DFT results

With HSE06 hybrid DFT, we obtain for SrPdAuAs<sub>2</sub> (P4/nmm) an electronic DOS in a window of about ±0.2 eV centered on the Fermi energy of 0.253 states/eV per atom.
Calculations on Ru2Co5 (R-3m) with r2SCAN meta-GGA yield an electronic DOS in a window of about ±0.2 eV centered on the Fermi energy of 0.931 states/eV per atom, a spin polarisation in the vicinity of the Fermi level of -42.15 % and a maximum site-projected spin moment of 1.977 μB.
Calculations on the (110) facet of ordered W<sub>0.625</sub>Mo<sub>0.375</sub> (P4/mmm) (11.1 Å film) with r2SCAN meta-GGA (remark: doubtful) yield an electronic DOS in a window of about ±0.2 eV centered on the Fermi energy of 0.714 states/eV per atom.
With HSE06 hybrid DFT, we obtain for Sc<sub>2</sub>CuSe (Cmcm) an electronic DOS in a window of about ±0.2 eV centered on the Fermi energy of 0.417 states/eV per atom.
Calculations on the (100) facet of CaMg<sub>2</sub>Cu<sub>4</sub> (I4/mmm) (6.6 Å film) with r²SCAN+rVV10 (remark: doubtful) yield an electronic DOS in a window of about ±0.2 eV centered on the Fermi energy of 0.480 states/eV per atom.
With AM05, we obtain for the (11-20) facet of Co<sub>2</sub>NiAl<sub>4</sub> (R3m) (6.8 Å film) an electronic DOS in a window of about ±0.2 eV centered on the Fermi energy of 0.880 states/eV per atom, a spin polarisation in the vicinity of the Fermi level of -32.82 % and a maximum site-projected spin moment of 1.240 μB.
With vdW-DF, we obtain for a film, in (110) orientation, of LaYRuCu (about 7 Å thick, with Au for the outermost Cu) an electronic DOS in a window of about ±0.2 eV centered on the Fermi energy of 0.627 states/eV per atom.
Calculations on the (100) surface of Nb4N5 (I4/m) (3.4 Å film) with HSE06 hybrid DFT yield an electronic DOS in a window of about ±0.2 eV centered on the Fermi energy of 0.224 states/eV per atom.
Calculations on the (10-10) facet of Ta<sub>2</sub>W (P-3m1) (7.9 Å film) with r2SCAN meta-GGA yield an electronic DOS in a window of about ±0.2 eV centered on the Fermi energy of 1.157 states/eV per atom.
Calculations on the (010) surface of Ga (Cmcm) (4.0 Å film) with r2SCAN meta-GGA (remark: doubtful) yield an electronic DOS in a window of about ±0.2 eV centered on the Fermi energy of 0.623 states/eV per atom.
With GGA-PBEsol, we obtain for CaRuRhC<sub>2</sub> (I-4m2) an electronic DOS in a window of about ±0.2 eV centered on the Fermi energy of 0.349 states/eV per atom, a modulus of rigidity (Hill average) of 53.24 GPa, a Hill-averaged Young's modulus of 139.8 GPa, a C11 of 309.3 GPa, a C12 of 165.1 GPa and a C13 of 43.03 GPa.
With r2SCAN meta-GGA, we obtain for the (101) facet of Ti<sub>3</sub>PdNi<sub>2</sub> (P4/mmm) (10.8 Å film) an electronic DOS in a window of about ±0.2 eV centered on the Fermi energy of 1.039 states/eV per atom.
With SG4, we obtain for Hf<sub>4</sub>BiAsP<sub>2</sub> (P-6m2) an electronic DOS in a window of about ±0.2 eV centered on the Fermi energy of 0.218 states/eV per atom.
Calculations on the (110) facet of Ba<sub>2</sub>Ca<sub>3</sub>Ag<sub>2</sub> (C2/m) (8.4 Å film) with r2SCAN meta-GGA yield an electronic DOS in a window of about ±0.2 eV centered on the Fermi energy of 0.964 states/eV per atom.
Calculations on TaAuAl (P4/nmm) with r²SCAN+SOC yield an electronic DOS in a window of about ±0.2 eV centered on the Fermi energy of 0.450 states/eV per atom.
Calculations on the (010) facet of La<sub>3</sub>Ni<sub>4</sub>Si<sub>2</sub> (C2/m) (8.0 Å film) with r2SCAN meta-GGA yield an electronic DOS in a window of about ±0.2 eV centered on the Fermi energy of 0.841 states/eV per atom.
With mBEEF, we obtain for the (11-20) facet of NiSnSb<sub>2</sub> (P3m1) (4.1 Å film) an electronic DOS in a window of about ±0.2 eV centered on the Fermi energy of 0.711 states/eV per atom.
Calculations on YMnPdSi<sub>2</sub> (I-4m2) with r2SCAN meta-GGA yield an electronic DOS in a window of about ±0.2 eV centered on the Fermi energy of 0.533 states/eV per atom.
With r²SCAN+D3(BJ), we obtain for the (11-20) facet of Hf<sub>3</sub>O (P6<sub>3</sub>22) (11.0 Å film) an electronic DOS in a window of about ±0.2 eV centered on the Fermi energy of 0.650 states/eV per atom.
With GGA-PBEsol, we obtain for the (110) surface of Mg4Pd5Au (P4/mmm) (6.8 Å film) an electronic DOS in a window of about ±0.2 eV centered on the Fermi energy of 0.323 states/eV per atom.
With HSE06 hybrid DFT, we obtain for a film, in (10-10) orientation, of Sr<sub>2</sub>Cu<sub>3</sub>Al<sub>6</sub> (about 13 Å thick (on the ordered crystal's own axes), with Au for the outermost Cu) an electronic DOS in a window of about ±0.2 eV centered on the Fermi energy of 0.304 states/eV per atom.
Calculations on the (010) facet of K<sub>2</sub>N<sub>2</sub>F (C2/m) (3.8 Å film) with BLYP yield an electronic DOS in a window of about ±0.2 eV centered on the Fermi energy of 1.002 states/eV per atom.
Calculations on Ni<sub>3</sub>Cu<sub>4</sub> (C2/m) with r²SCAN+rVV10 yield an electronic DOS in a window of about ±0.2 eV centered on the Fermi energy of 0.727 states/eV per atom, a spin polarisation in the vicinity of the Fermi level of -48.33 % and a maximum site-projected spin moment of 0.495 μB.
Calculations on a film, in (100) orientation, of ordered Hf<sub>0.5</sub>Ti<sub>0.5</sub>C (about 10 Å thick ({110} on the underlying cubic axes), with Nb for the outermost Ti) with HISS yield an electronic DOS in a window of about ±0.2 eV centered on the Fermi energy of 0.293 states/eV per atom.